[HSE06@PBE] KAlMo₂O₈ (potassium aluminum molybdate) [P3̄m1], (101̄0) surface, 4.9 Å thin film: calculated minimum direct band gap = 2.145 eV
[HSE06@PBE] LuNaO₂ [I4₁/amd]: calculated minimum direct band gap = 5.989 eV